Computed values

When ordered Zr$_{1.5}$Ti$_{1.5}$Sn (Pm, no. 6) is calculated with GGA-PBEsol, the DOS near E$_F$ (about ±0.4 eV) is 1.041 states/eV per atom and the energy of mixing ΔE$_{mix}$ (reference states: Ti$_3$Sn and Zr$_3$Sn, both in space group Pmmn) is 33.08 meV atom⁻¹. We ran PBEsol+DMFT on Cu substituting for Fe in FeRhNi2 (P4/mmm) (12.5% Cu) and found that its largest lasting magnetic moment of any d shell in the paramagnetic regime is 2.479 μ_B and its largest instantaneous d-electron local moment is 2.744 μ_B. We ran rSCAN on MgO$_3$Zr (Pnma, no. 62) and found that its hole effective mass (harmonic mean over directions) is 0.903 m0. When the (100) surface of BaAgSi (Immm) (8.9 Å film) is calculated with r²SCAN, the avg. NN distance r$_{NN}$ is 2.756 Å, the film thickness (nucleus to nucleus) is 6.615 Å and the smallest interatomic separation is 2.241 Å. We ran GGA-PBEsol on neutral antisite Ru on the Si sublattice in GeRu$_3$Si$_2$ (P4/mmm, no. 123) (24-site supercell, all Δμ = 0 relative to the elemental phases) and found that its defect formation enthalpy ΔH$_f$ is 3.03 eV. We ran LDA on the (001) InO$_3$Y surface (Pnma, no. 62) (d$_{slab}$ = 8.2 Å) and found that its theoretical min. direct gap is 1.898 eV. We ran optB86b-vdW on Ge$_5$S$_2$Se$_3$SnTe (Cm, no. 8) (remark: doubtful: it includes the strain energy of another functional's geometry) and found that its energy of mixing ΔE$_{mix}$ (reference states: SnGe$_5$Se$_3$Te$_3$ and SnGe$_5$Se$_3$S$_3$, both in space group Cm) is 5.053 meV atom⁻¹. When a neutral O vacancy (site 5 of 7) in Cd$_2$O$_7$P$_2$ (P-1, no. 2) (44-site supercell) is calculated with r²SCAN, the theoretical width of the largest electronic gap close to E$_F$ is 2.943 eV and the theoretical HOMO-LUMO energy gap ΔE$_{HL}$ is 2.943 eV.